clean α-Al2O3(0001) surface, ordered monolayer of the carboxylic acid C7H6O2 (R-COOH → RCOO* + H*, R = phenyl, H* on a surface anion), coverage 3.41 molecules nm⁻², 2 per surface cell
functional: BEEF-vdW on rev-vdW-DF2 geometries
remark: not checked against measurements
reaction energy per molecule relative to the uncoated surface and gas-phase molecules (negative = favorable): -2.49 eV

isolated Cu adatom on Rh(111) under 1.5% biaxial tensile strain
functional: transition-state theory on r2SCAN+rVV10 with PBEsol's prefactor
remark: not checked against measurements; the slab's magnetism may be an artefact
site-to-site jump frequency per path along the easiest direction at 25 °C: 1.6e+10 s⁻¹
site-to-site jump frequency per path along the easiest direction at 100 °C: 4.2e+10 s⁻¹

cubic ScRh3B (Pm-3m, No. 221), relaxed using the r2SCAN functional
functional: PBEsol + Boltzmann transport with a constant relaxation time
remark: the same calculation in r2SCAN missed its lab check on Hall coefficients for a constant mean free path
normal Hall coefficient at 295 K (low field, negative for n-type conduction): 2.56 ×10⁻¹⁰ m³/C

gas-phase protolysis Ir(MeCp)(cod) + HI → Ir(cod)I + MeCpH, MeCpH: 1-methylcyclopentadiene, cod: 1,5-cyclooctadiene
functional: transition-state theory with Eckart tunneling on ωB97M-V//ωB97X-D3(BJ)
remark: this method missed its lab check on rates
base-10 logarithm of the limiting high-pressure rate constant k∞ in cm³ molecule⁻¹ s⁻¹ at 100 °C: -23.7
base-10 logarithm of the limiting high-pressure rate constant k∞ in cm³ molecule⁻¹ s⁻¹ at 200 °C: -21.7
base-10 logarithm of the limiting high-pressure rate constant k∞ in cm³ molecule⁻¹ s⁻¹ at 300 °C: -20.4
base-10 logarithm of the limiting high-pressure rate constant k∞ in cm³ molecule⁻¹ s⁻¹ at 400 °C: -19.4

amorphous In-Ga-Zn oxide (In:Ga:Zn = 1:3:6), Zn atom (neighbours O at 1.82, 1.91 and 1.94 Å; nearest metal Zn at 2.87 Å; 2.49 Å from the defect) at interstitial H (charge +1; as a hydroxyl; nearest metals Zn at 2.4 Å, Zn at 2.5 Å, Zn at 2.5 Å, Zn at 2.6 Å and Ga at 2.8 Å)
functional: LAK on r2SCAN geometries
remark: such values missed their lab check; a learned potential made the glass
QCC C_Q for Zn-67: 55.6 MHz
electric field gradient asymmetry parameter: 0.39

the gas-phase dissociative electron attachment e⁻ + NbF5(AsH3) → NbF4(AsH3) + F⁻
functional: PBE0-D3(BJ)//ωB97X-D3(BJ)
remark: not checked against measurements
thermodynamic threshold energy at 0 K: 1.97 eV

single F-for-O substitution in an amorphous InGaZnO4 model obtained by cooling at 270 K ps⁻¹, host O site with Ga/Zn/Zn/In neighbours originally at 1.90/1.98/2.05/2.19 Å
functional: DFT-HSE06
remark: a learned potential made the glass; not checked against measurements; one site in one model; includes a lasting rearrangement of the glass
charge-state transition level (+1/-1) under the CBM: -0.69 eV

OH adsorbed on Si0.5Ge0.5(100)-(2×1), with one Cl on each dimer atom, coverage 0.82 per nm², intact
functional: HSE06-D3//r2SCAN+rVV10
remark: not checked against measurements; one random arrangement of the alloy; a bond of the surface opens
electronic adsorption energy ΔE_ads, exothermic negative: -2.95 eV

the gas-phase ion-pair formation e⁻ + AlMe2(CH2SiMe3) → AlMe2⁺ + CH2SiMe3⁻ + e⁻
functional: ωB97M-V//ωB97X-D3(BJ)
remark: not checked against measurements
thermodynamic threshold energy at 0 K: 8.84 eV

gas-phase ion-pair formation e⁻ + BCl(OiPr) → B(OiPr)⁺ + Cl⁻ + e⁻
functional: r2SCAN-D4//ωB97X-D3(BJ)
remark: not checked against measurements
thermodynamic threshold energy at 0 K: 8.21 eV

gaseous RhCp(PMe3), name: (cyclopentadienyl)(trimethylphosphine)rhodium
functional: ωB97M-V//ωB97X-D3(BJ)
Rh 4d AO contribution to the excess-electron MO (optimized anion): 66 %
C 2p AO contribution to the excess-electron MO (optimized anion): 24 %
P 3p AO contribution to the excess-electron MO (optimized anion): 4 %
fraction of the relaxed anion's excess-electron orbital outside the occupied free-atom shells: 4 %
r_rms (added-electron orbital, anion at its optimized geometry): 1.8 Å

diamond-cubic germanium, O interstitial next to the O interstitial (O(i)–O(i)), at the measured lattice, charge 0, Cs symmetry, local vibrational mode: the 4th highest of 4, shared by the defect's O and O
functional: DFT-r2SCAN
fraction of the mode's kinetic energy on the other of the two defect O atoms: 0.46
fractional contribution of one of the defect's two oxygen atoms to the kinetic energy of the mode: 0.24
higher of the kinetic energy distribution (KED) fractions for the 2 germanium atoms 1.80 Å from the defect's oxygen: 0.12
squared amplitude of the normalized mass-weighted eigenvector on a Ge atom 1.77 Å from the defect O: 0.12
lesser of the fractional contributions to the mode kinetic energy from the 2 Ge neighbours 1.80 Å away from the O of the defect: 0.07
angle of the mode eigenvector to a ⟨111⟩ axis at the second of the defect's two oxygen atoms: 23 deg

clean W(110) surface, reaction HfCl4 → HfCl3* + Cl* at a full inhibitor layer of methanethiol (bound by MeSH → CH3S* + ½ H2; 8.1 per nm²), less one molecule per cell,, surface cell area 1.48 nm², p = 10 Pa
functional: transition-state theory on rev-vdW-DF2//r2SCAN+rVV10
remark: not checked against measurements; a higher saddle may lie on the way; a lower path may exist; an unconfirmed saddle; other bonds change too; the inhibitors move aside, over an unknown barrier; the reference layer relaxed to a lower form; with estimated vibrations
common logarithm of the forward reaction rate coefficient (per second, from the adsorbed state) at 250 °C: 12.3
log10 of the gross forward rate per site in s⁻¹ at 250 °C, not corrected for the reverse reaction: 2.3

perovskite SrTiO3 with 1 W for Ti and 1 Sr vacancy in 8 formula units, lowest arrangement found, stress-free, space group R3
functional: DFT-PBEsol
remark: not checked against measurements
calculated VBM–CBM gap: 1.8 eV

native copper oxide modeled as Cu2O(100) with 5.6 bridging OH nm⁻², reaction AcOH → OAc* + H* (by O-H scission; AcOH = acetic acid), surface cell area 1.43 nm², p = 10 Pa
functional: transition-state theory on optB88-vdW//r2SCAN+rVV10
remark: r2SCAN+rVV10 missed its lab check on sticking probabilities; with estimated vibrations
common logarithm of the forward reaction rate coefficient (per second, from the adsorbed state) at 250 °C: 8.1

gas-phase reaction HfCpF3 → HfCpF2 + F
functional: PBE0-D3(BJ)
remark: not checked against measurements
reaction enthalpy for bond cleavage at 298 K: 632.7 kJ/mol
entropy of reaction, ΔS_rxn (T = 298 K, P = 1 bar): 167 J/(mol K)

amorphous Ta2O5 with 4.7 OH per nm², reaction O-H* + HfCl4 → O-HfCl3* + HCl at a full inhibitor layer of trimethoxy(propyl)silane (bound by Si(nPr)(OMe)3 + H* → SiC5H13O2* + CH4O; 1.6 per nm²), less one molecule per cell,, 1.27 nm² cell, gas at 10 Pa
functional: transition-state theory on r2SCAN+rVV10
remark: not checked against measurements; one patch of a glass that a learned potential made; the slab has a lower form; with estimated vibrations
Arrhenius Ea of the reaction from the adsorbed state at 250 °C: 0.61 eV
log10(ν / s⁻¹) of the reaction out of the adsorbed state at 250 °C: 13.1
common logarithm of the forward reaction rate coefficient (per second, from the adsorbed state) at 250 °C: 7.2
log10 of the reactive uptake coefficient at 250 °C: 0.0

wurtzite zinc oxide (P63mc, No. 186), substitutional Li on the Zn site (Li(Zn))
functional: DFT-HSE06
remark: a lower state may be missing; a further charge may be stable; not checked against measurements
maximum stable charge state: 0.00 e
lowest stable charge state: -1 e

SiCl3⁻ formation from CH2(SiCl3)2 by gas-phase DEA with loss of neutral SiCl3CH2, parent molecule: bis(trichlorosilyl)methane
functional: PBE0-D3(BJ)//ωB97X-D3(BJ)
remark: not checked against measurements
thermodynamic threshold energy at 0 K: 1.02 eV

[WO2(OH)2(H2O)2]⁰(aq), singlet state, distorted octahedral geometry
functional: B3LYP-D4/C-PCM with no outer waters
bond length r(O-H) at the H bearing the most positive charge: 0.972 Å
zero-point energy: 213.3 kJ/mol
coordination number of W: 6

cubic-derived (Fm-3m) ZrO2 (110) film with 5 layers of metal ions and vacuum on both sides, uncovered surfaces, symmetry kept fixed
functional: one-shot HSE06 on r2SCAN+rVV10 orbitals and geometries
remark: not checked against measurements
E_rel of the parent crystal (reference: bulk monoclinic P21/c): 174.4 meV per cation

cubic gallium phosphide, H interstitial (H(i)), -1 charge state, 1 × 10²⁰ defects per cm³, excluding phonon scattering by free carriers
functional: PBEsol (partly with r2SCAN force constants) + T-matrix and Boltzmann transport
remark: the same calculation in r2SCAN missed its lab check on dopants that give free carriers; the defect's scattering is probably a little low; may not be converged in the phonon mesh
drop in κ_lat at T = 300 K: 64 %
Δ(1/κ) at 300 K: 18 m K/kW

clean Co(0001) surface, surface Co atom (bonded to 9 Co, and to Mo of the adsorbate; 0.1 Å below the adsorbate-free surface's top heavy atom) beside the adsorbed product of the step MoO2Cl* → MoO2* + Cl* (earlier: MoO2Cl2 dissociates at its bond to Cl), adsorbate coverage of 1.19 per nm²
functional: r2SCAN ΔSCF on r2SCAN+rVV10 geometries
remark: its lab check passed, but had no case like this; its calibration, in a metal, may not carry over; the product may have lower forms; about the mean of a spin-split line
binding energy of the Co 2p3/2 photoemission line (zero at the Fermi level, calibrated using one measured line): 778.57 eV

gaseous TeOBr2, name: dibromooxotellurium
functional: ωB97X-D3(BJ)
Te–O separation: 1.765 Å
Te–Br distance (center to ligand): 2.476 Å
bromine–tellurium–bromine angle: 96 deg
∠Br–Te–O: 104 deg

gas-phase ligand-exchange reaction Ti(CH3)Cl3 + AlH3 → TiHCl3 + AlH2(CH3)
functional: transition-state theory with Eckart tunneling on ωB97M-V//ωB97X-D3(BJ)
remark: not checked against measurements; a lower saddle may exist; overstated, as the saddle lies below the reactants
log10 of the per-collision reaction probability at 100 °C in the high-pressure limit: -5.0
log10 of the per-collision reaction probability at 200 °C in the high-pressure limit: -4.9
log10 of the per-collision reaction probability at 300 °C in the high-pressure limit: -4.8
log10 of the per-collision reaction probability at 400 °C in the high-pressure limit: -4.7

5-layer stack of WS2 in AbA BaB AcA CaC AcA stacking, atomic planes listed from the bottom, A/B/C for anions and a/b/c for cations
functional: rev-vdW-DF2
remark: not checked against measurements
in-plane lattice parameter a constrained to the monolayer value: 3.170 Å
per-interface interlayer cohesive energy: 22.79 meV Å⁻²
Δφ (electrostatic potential in vacuum, above minus below): -61.3 mV
2D electric polarization along the upward surface normal: -0.543 pC/m

conversion of H2O and Si(OH)(GeH3)(SiH3)2 to Si(OH)2(SiH3)2 and GeH4 in an aqueous medium, purely implicit solvation in pure water, undissociated molecules at 1 M
functional: r2SCAN-D4/SMD//B3LYP-D4
remark: checked against only a few measurements
ΔrG(25 °C): -77.9 kJ/mol

hafnon (hafnium silicate), H interstitial next to an O vacancy (H(i)–V(O)), charge 0, spin 1/2, about Cs symmetry, nucleus: H with 1 Si at 1.47 Å and 1 Hf at 2.33 Å, part of the defect, 2.8 Å from the atom with the most spin
functional: DFT-HSE06
remark: this charge is never the stable one
A_iso(¹H): -21.9 MHz
electron–nuclear dipolar coupling A_dip of ¹H (A∥ = A_iso + 2A_dip): 16.7 MHz
site spin magnetisation (Voronoi-cell integration): 0.209 electrons
s contribution to the site's PAW-sphere spin magnetisation: -0.005 electrons
atomic p spin population ρp (PAW sphere): 0.010 electrons

unimolecular decomposition of the free GeF2Br cation to Br + GeF2⁺
functional: ωB97M-V//ωB97X-D3(BJ)
remark: not checked against measurements
dissociation energy at 0 K: 3.29 eV

gaseous GaMe(OMe)2, name: dimethoxo(methyl)gallium
functional: ωB97M-V//ωB97X-D3(BJ)
energy change of the cation on relaxation from the neutral geometry (with rearrangement): -1.22 eV

amorphous HfO2 with a surface OH density of 6.7 nm⁻², surface O atom (bonded to H, and to C of the adsorbate; donating an H bond to O; 0.5 Å above the adsorbate-free surface's top heavy atom) beside reacted CO2 (turned into CHO3 (with OH from the slab, on Hf)), adsorbate coverage of 0.84 per nm²
functional: PBEsol ΔSCF on r2SCAN+rVV10 geometries
remark: its lab check passed, but had no case like this; one small patch, and a learned potential made the glass; other products may be lower
O 1s core-level binding energy (CLBE, from the surface's pre-adsorption vacuum level, aligned to one measured peak): 537.27 eV
O 1s CLS relative to the substrate component: 2.76 eV

low-cristobalite SiO2(101) with 4.9 single silanol groups per square nanometre, reaction O-H* + B2H6 → O-B2H5* + H2 (first ligand exchange), 1.63 nm² supercell
functional: transition-state theory on HSE06-D3(BJ)//r2SCAN+rVV10
remark: r2SCAN+rVV10 missed its lab check on barriers; a lower path may exist; other bonds change too
log10 of the rate constant in s⁻¹ from the adsorbed state at 300 °C: 3.4
log10 of the rate constant in s⁻¹ from the adsorbed state at 400 °C: 4.6